With r²SCAN ΔSCF, we obtain for the V_{N}–Si_{B} center in hexagonal boron nitride (at the measured lattice, charge -2, atom: B with 2 N at 1.43 to 1.48 Å and 1 Si at 1.94 Å, 1.9 Å from the defect) (remark: such values missed their lab check, which had only other elements) a ΔBE(B 1s) vs. defect-free bulk of -4.14 eV, an initial-state component of the boron 1s XPS chemical shift, referenced to the defect-free host of -3.27 eV and a ΔEB(B 1s) due to final-state effects (vs. the pristine host) of -0.87 eV.